Calculations on a substitutional B impurity at the Ge site in orthorhombic ordered Sn0.5Ge0.5O2 [Cmmm] (1-in-8 replacement) with LDA (remark: doubtful: it includes the strain energy of another functional's geometry) yield a substitutional energy of 2.7 eV.
Calculations on a substitutional Pd impurity at the Ni site in orthorhombic BaNi2Cu3 [Cmcm] (1-in-8 replacement) with HSE06 (remark: doubtful: it includes the strain energy of another functional's geometry) yield a substitutional energy of -1.0 eV.
Calculations on a substitutional vanadium impurity at the Co site (6-fold site) in cubic Hf4Co7Ge6 [Im-3m] (1-in-14 replacement) with MS0 (remark: doubtful: it includes the strain energy of another functional's geometry) yield a substitutional energy of 0.3 eV.
Calculations on a substitutional As impurity at the Si site (site 1 of 2) in orthorhombic Nb2IrPdSi2 [Pmc2_1] (1-in-8 replacement) with LDA (remark: doubtful: it includes the strain energy of another functional's geometry) yield a substitutional energy of 1.1 eV.
Calculations on a substitutional Lu impurity at the Y site in cubic Y3AlO [Pm-3m] (1-in-24 replacement) with optB88-vdW (remark: doubtful: it includes the strain energy of another functional's geometry) yield a substitutional energy of 0.2 eV.
Calculations on a substitutional Zn impurity at the Mn site in orthorhombic HMnOCl [Cmc2_1] (1-in-8 replacement) with HSE06 yield a substitutional energy of 1.1 eV.
Calculations on a substitutional Ca impurity at the Mo site in trigonal MoP [P3m1] (1-in-18 replacement) with r²SCAN+SOC (remark: doubtful: it includes the strain energy of another functional's geometry) yield a substitutional energy of 1.5 eV.
With r²SCAN, we obtain for Zn substituting for Ru in Ca2Ru2O7 [I41/amd] (1 in 8) a substitutional energy of 1.5 eV.
With PBEsol, we obtain for a substitutional Rh impurity at the Ga site in zinc-blende GaN (1-in-16 replacement) a substitutional energy of 4.9 eV.
Calculations on a substitutional Ta impurity at the Ti site (site 2 of 2) in orthorhombic CaTi3Bi4 [Fmmm] (1-in-12 replacement) with PET-OMat-S (machine-learned potential) yield a substitutional energy of 1.1 eV.
With PBEsol, we obtain for a substitutional W impurity at the Ta site in orthorhombic TiTaRuCo [Pmmm] (1-in-8 replacement) a substitutional energy of 1.0 eV.
Calculations on a substitutional Al impurity at the Ge site in stannite Cu2ZnGeSe4 (1-in-4 replacement) with r²SCAN yield a substitutional energy of -1.8 eV.
With optPBE-vdW, we obtain for a substitutional Al impurity at the Cd site in orthorhombic Cd2HgZnSe4 [Amm2] (1-in-8 replacement) (remark: doubtful: it includes the strain energy of another functional's geometry) a substitutional energy of -0.3 eV.
Calculations on a substitutional Se impurity at the I site (site 2 of 2) in orthorhombic InSnI3 [Cmcm] (1-in-18 replacement) with LDA (remark: doubtful: it includes the strain energy of another functional's geometry) yield a substitutional energy of 1.2 eV.
Calculations on O substituting for N in Hf2GeN [P63/mmc] (1 in 8) with SevenNet-0 (machine-learned potential) yield a substitutional energy of -0.6 eV.
With PET-OMat-S (machine-learned potential), we obtain for a substitutional Ag impurity at the Pd site (site 1 of 4) in tetragonal Hf2Pd9Sn [P4/mmm] (1-in-18 replacement) a substitutional energy of 1.0 eV.